Simulation summary

DFT-HSE06 predicts that the (001) surface of Ba2Se3 [P-1] (13.0 Å film) has an ionization energy of 4.9 eV.
r²SCAN+D4 gives the (0 1 0) surface plane of CdS2Se2Zn3 [Cm, #8] (4.0 Å thick film) an ionization energy of 6.1 eV.
DFT-r2SCAN gives the (11-20) surface plane of BaSrTe2 [R3m, #160] (4.7 Å thick film) an ionization energy of 4.4 eV.
rev-vdW-DF2 gives a free-standing 2D crystal of IrPS3Se [C2/m, #12] (1 ML) an ionization energy of 5.8 eV.
DFT (LDA) gives the (1 0 0) surface plane of Cs2H4Ni [I4/mmm, #139] (6.1 Å thick film) an ionization energy of 2.8 eV.
HISS gives the (100) surface of Tl5BiTe4 [C2/m] (9.6 Å film) an ionization energy of 4.1 eV.
r²SCAN-L predicts that a free-standing 2D crystal of AlGeTe3 [P-31m, #162] (2-layer stack) has an ionization energy of 5.4 eV.
rVV10 predicts that a free-standing 2D crystal of GeSbTe [Pnna, #52] (2-layer stack) has an ionization energy of 5.0 eV.
HSE12 gives the (11-20) surface of Pb2CdSnSe4 [R3m] (6.3 Å film) an ionization energy of 5.0 eV.
TASK gives a free-standing 2D crystal of Sb6Se4Te5 [C2/m, #12] (1 ML) an ionization energy of 4.9 eV.
DFT-HSE06 gives a (110) film of Fe5O8 (about 10 Å thick, with S for the outermost O) (remark: doubtful: the run may have ended in a false, metastable or unconverged electronic or spin state) an ionization energy of 6.1 eV.
DFT-r2SCAN gives the (001) surface of α-CsReO4 [I41/amd] (14.7 Å film) an ionization energy of 7.7 eV.